DFT results

Crystal  Space group  Method  Mean atomic volume [Å³ per atom]
Mn3Zn2O8  R-3m  DFT (PBE)  10.7
CsGeF5  Fmm2  DFT (PBE)  34.6